First-principles data

Mg$_{2}$CdHgTe$_{4}$ (I$\bar{4}$) by TASK => reciprocal of the direction-averaged inverse hole effective mass 0.386 m_0
CsHSe (P21/m) by SCAN => reciprocal of the direction-averaged inverse hole effective mass 1.058 m_0
Cd$_{2}$BiPSe$_{6}$ (Cmc2$_{1}$) by DFT-PBEsol (remark: doubtful) => reciprocal of the direction-averaged inverse hole effective mass 0.542 m_0
AlPGeS (P3m1), on the lattice of AlPSiS by rSCAN => reciprocal of the direction-averaged inverse hole effective mass 0.502 m_0